Calculated properties

TbBiV2W2O12 (Pc) | r2SCAN+U | thermal-conductivity-weighted median phonon mean free path Λ_50 at 300 K (Boltzmann transport, r2SCAN with Hubbard U): 48.9 nm | four-phonon scattering fraction for heat-carrying modes at 300 K from the Boltzmann transport equation with r2SCAN+U: 5.4 %
manganese selenite (Pnma) | r2SCAN+U | thermal-conductivity-weighted median phonon mean free path Λ_50 at 300 K (Boltzmann transport, r2SCAN with Hubbard U): 11.6 nm | four-phonon scattering fraction for heat-carrying modes at 300 K from the Boltzmann transport equation with r2SCAN+U: 5.7 %
Pb2MoO4 (P2_1/c) | r2SCAN+U | thermal-conductivity-weighted median phonon mean free path Λ_50 at 300 K (Boltzmann transport, r2SCAN with Hubbard U): 10.2 nm | four-phonon scattering fraction for heat-carrying modes at 300 K from the Boltzmann transport equation with r2SCAN+U: 15.9 %
LiNiCr(PO4)2 (Pc) | r2SCAN+U | thermal-conductivity-weighted median phonon mean free path Λ_50 at 300 K (Boltzmann transport, r2SCAN with Hubbard U): 39.3 nm | four-phonon scattering fraction for heat-carrying modes at 300 K from the Boltzmann transport equation with r2SCAN+U: 7.1 %